1. Sr2Cu3ZnSn4 (space group #21), substitutional In impurity at the Sn site (In_Sn) (site 1 of 3), 1 in every 12 substituted: PBEsol density of states within about 0.4 eV of the Fermi level 0.354 states/eV per atom